beta-Si<sub>3</sub>N<sub>4</sub>, C<sub>Si</sub>, charge -3, spin 1/2, about C1 symmetry, nucleus: Si with 4 N at 1.71 to 2.13 Å and 1 C at 1.94 Å, 1.94 Å from the atom with the most spin by HSE06 hybrid DFT (remark: this charge is never the stable one) => Voronoi atomic spin population ρ -0.004 electrons, net s-electron spin within the atom's projector augmented-wave sphere -0.003 electrons, l = 1 component of the spin population in the atom's PAW sphere -0.008 electrons, d-orbital spin population in the atom's PAW sphere 0.001 electrons
diamond cubic Si (Fd-3m), Ga on Si's site next to Zn on Si's site, charge 0, spin 1/2, about Cs symmetry, nucleus: Si with 3 Si at 2.32 to 2.36 Å and 1 Zn at 2.39 Å, with the most spin, mean of 2 alike by r2SCAN on HSE06 geometries (remark: probably depends on the cell's size) => Voronoi atomic spin population ρ 0.105 electrons
monoclinic HfO<sub>2</sub> (P2<sub>1</sub>/c, monoclinic), nearest-neighbor V<sub>Hf</sub>–V<sub>O</sub> pair, charge -3, spin 1/2, on the O site with 3 Hf at a mean 2.08 Å, about C1 symmetry, nucleus: Hf with 7 O at 2.05 to 2.25 Å, 3.37 Å from the atom with the most spin by DD-PBE0 on HSE06 geometries => Voronoi atomic spin population ρ 0.009 electrons
α-quartz SiO<sub>2</sub>, nearest-neighbor Al<sub>Si</sub>–F<sub>O</sub> pair, charge +1, spin 1/2, about C1 symmetry, nucleus: F with 1 Si at 1.68 Å and 1 Al at 1.81 Å, part of the defect, 2.77 Å from the atom with the most spin by r2SCAN on HSE06 geometries (remark: HSE06, which gave the structure, may spread the hole too far) => Voronoi atomic spin population ρ -0.001 electrons
baddeleyite (ZrO<sub>2</sub>), Sn<sub>Zr</sub>, charge +1, spin 1/2, about C1 symmetry, nucleus: Sn with 7 O at 2.03 to 2.41 Å, part of the defect, 2.17 Å from the atom with the most spin by HSE06 hybrid DFT => Voronoi atomic spin population ρ -0.006 electrons, net s-electron spin within the atom's projector augmented-wave sphere -0.003 electrons, l = 1 component of the spin population in the atom's PAW sphere -0.007 electrons, d-orbital spin population in the atom's PAW sphere -0.002 electrons, f-electron spin density integrated over the atomic PAW sphere 0.001 electrons
4H-SiC, Cu<sub>Si</sub>, 4H polytype, charge 0, spin 3/2, on the hexagonal site of Si, about C3v symmetry, nucleus: C with 4 Si at 1.88 to 1.89 Å, 4.76 Å from the atom with the most spin, mean of 6 alike by r2SCAN on HSE06 geometries => Voronoi atomic spin population ρ 0.043 electrons
ordered Hf<sub>0.5</sub>Zr<sub>0.5</sub>O<sub>2</sub> (Pc, monoclinic), Ti<sub>Hf</sub>, polar orthorhombic phase, Hf and Zr in alternate (001) planes, charge -2, spin 1, about C1 symmetry, nucleus: Zr with 7 O at 2.05 to 2.34 Å, 3.38 Å from the atom with the most spin by PBEsol on HSE06 geometries => Voronoi atomic spin population ρ 0.047 electrons
rutile SnO<sub>2</sub>, nearest-neighbor F<sub>O</sub>–V<sub>Sn</sub> pair, charge -2, spin 1/2, about C1 symmetry, nucleus: Sn with 6 O at 1.93 to 2.12 Å, 2.1 Å from the atom with the most spin by HSE06 hybrid DFT => Voronoi atomic spin population ρ -0.005 electrons, net s-electron spin within the atom's projector augmented-wave sphere -0.004 electrons, l = 1 component of the spin population in the atom's PAW sphere -0.007 electrons, d-orbital spin population in the atom's PAW sphere -0.001 electrons, f-electron spin density integrated over the atomic PAW sphere 0.002 electrons
B1 MgO, C<sub>O</sub>, charge +3, spin 1/2, about Cs symmetry, nucleus: C with 2 O at 1.43 Å and 4 Mg at 1.97 to 2.40 Å, part of the defect and with the most spin by r2SCAN on HSE06 geometries (remark: this charge is never the stable one) => Voronoi atomic spin population ρ 0.620 electrons
zinc-blende SiGe (F-43m), P on Ge's site next to a vacancy of Si, an ordered alloy, charge 0, spin 1/2, about Cs symmetry, nucleus: P with 3 Si at 2.30 Å, part of the defect, 3.86 Å from the atom with the most spin by PBEsol on HSE06 geometries => Voronoi atomic spin population ρ 0.010 electrons
InGaZnO<sub>4</sub> (P2/m, monoclinic), nearest-neighbor F<sub>i</sub>–F<sub>i</sub> pair, Ga and Zn ordered in rows, charge -1, spin 1/2, about Cs symmetry, nucleus: In with 6 O at 2.14 to 2.24 Å, 3.12 Å from the atom with the most spin by DD-PBE0 on HSE06 geometries (remark: this charge is never the stable one) => Voronoi atomic spin population ρ -0.003 electrons